formula & space group & system & method & remark & result \\
\hline
WMo$_2$S$_4$Te$_2$ & Cm & uniaxial [010] strain of +2%, laterally clamped & PET-OMat-S+D3(BJ) (machine-learned potential) & - & strain energy E$_s$ 4.466 meV per atom; uniaxial tensile stress (negative in compression) 3.485 GPa \\
lead metasilicate & Pm$\bar{3}$m & (001) in-plane biaxial strain of -1.5% & r2SCAN meta-GGA & - & strain energy E$_s$ 4.078 meV per atom; average in-plane stress (σ$_{xx}$ + σ$_{yy}$)/2 (tensile > 0) -4.374 GPa \\
SrAl$_2$Te$_4$ & I422 & (001) in-plane biaxial strain of -0.75% & r2SCAN meta-GGA & - & strain energy E$_s$ 0.608 meV per atom; average in-plane stress (σ$_{xx}$ + σ$_{yy}$)/2 (tensile > 0) -0.390 GPa \\
SnGeSeTe & P2$_1$/m & +2% [010] uniaxial strain & DFT-LDA & - & strain energy E$_s$ 1.912 meV per atom; uniaxial tensile stress (negative in compression) 1.147 GPa \\
Si$_4$C$_3$Ge & I$\bar{4}$2m & +0.8% [001] uniaxial strain & DFT-LDA & - & strain energy E$_s$ 0.466 meV per atom; uniaxial tensile stress (negative in compression) 1.816 GPa \\
LaPdGe$_2$Si & I4mm & (100) in-plane biaxial strain of -2% & DFT-LDA & doubtful & strain energy E$_s$ 6.993 meV per atom \\
Pb$_2$SnSSe$_2$ & P$\bar{3}$m1 & (10$\bar{1}$0) in-plane biaxial strain of -2% & BEEF-vdW & - & strain energy E$_s$ 6.133 meV per atom; average in-plane stress (σ$_{xx}$ + σ$_{yy}$)/2 (tensile > 0) -1.683 GPa \\
orthorhombic beryllium silicon nitride & Pna2$_1$ & (001) in-plane biaxial strain of +0.8% & PET-OMat-S (machine-learned potential) & - & strain energy E$_s$ 1.976 meV per atom; average in-plane stress (σ$_{xx}$ + σ$_{yy}$)/2 (tensile > 0) 4.583 GPa \\
Ca3Cd2Cu2As4 & P-3m1 & -1.5% biaxial strain in the (11-20) plane & DFT-LDA & - & strain energy E$_s$ 3.956 meV per atom; average in-plane stress (σ$_{xx}$ + σ$_{yy}$)/2 (tensile > 0) -2.110 GPa \\
Ca2O2Cl3 & C2/m & -3% uniaxial strain along [100], other dimensions held & MACE-MPA-0 (machine-learned potential) & doubtful: it relaxed to a cell whose proportions differ from the given one's by over 8% & strain energy E$_s$ 3.212 meV per atom; uniaxial tensile stress (negative in compression) -1.590 GPa \\
Mg$_3$Zr$_2$ & R$\bar{3}$m & (0001) in-plane biaxial strain of +3% & EAM (force field) & - & strain energy E$_s$ 15.40 meV per atom; average in-plane stress (σ$_{xx}$ + σ$_{yy}$)/2 (tensile > 0) 3.326 GPa \\
LiLuC$_2$O$_6$ & R$\bar{3}$ & uniaxial [0001] strain of +2.4%, laterally clamped & r2SCAN meta-GGA & - & strain energy E$_s$ 1.694 meV per atom; uniaxial tensile stress (negative in compression) 2.122 GPa \\